{"formula": "cubic Pb3SnTe4", "sg": "Pm-3m", "case": "electron carriers", "xc": "HSE06 + spin-orbit coupling", "300 K Seebeck coefficient when doped to 1e+18 carriers per cubic centimeter [uV/K]": -3, "300 K Seebeck coefficient when doped to 1e+19 carriers per cubic centimeter [uV/K]": -62, "300 K Seebeck coefficient when doped to 1e+20 carriers per cubic centimeter [uV/K]": -46}